alpha-quartz SiO2, vacancy–P defect pair (V_{O}–P_{Si}), charge -1 by r2SCAN -> Bader charge of O (one atom 1.6 Å from the defect's centre) -1.55 e, Bader charge of O (one atom 1.7 Å from the defect's centre) -1.55 e, Bader charge of Si (one atom 1.8 Å from the defect's centre) 2.95 e, Bader charge of O (one atom 2.2 Å from the defect's centre) -1.59 e, Bader charge of O (one atom 2.9 Å from the defect's centre) -1.60 e, Bader charge of O (one atom 3.0 Å from the defect's centre) -1.61 e
monoclinic HfO2 (No. 14), substitutional As impurity at the Hf site (As_{Hf}), charge -1 by r2SCAN -> Bader charge of O (mean over 2 atoms 1.8 Å from the defect's centre) -1.27 e, Bader charge of O (one atom 1.9 Å from the defect's centre) -1.27 e, Bader charge of O (mean over 3 atoms 2.6 Å from the defect's centre) -1.30 e, Bader charge of O (one atom 2.7 Å from the defect's centre) -1.31 e, Bader charge of Hf (one atom 3.1 Å from the defect's centre) 2.63 e, Bader charge of Hf (mean over 2 atoms 3.4 Å from the defect's centre) 2.65 e